DFT results

PBE run on Cl₂Cu₆STe in C2 finished: me* = 0.20 m₀
PBE+D3(BJ) run on Br₂Cd, two-dimensional crystal, lattice fixed to that of HgBr₂ finished: me* = 0.61 m₀
PBE run on ordered Zn₂Ge₀.₅Si₀.₅O₄ in I4̄, +4.5% [100] uniaxial strain finished: me* = 0.29 m₀
r2SCAN run on elpasolite AlF₆NaRb₂ in Fm3̄m finished: me* = 0.49 m₀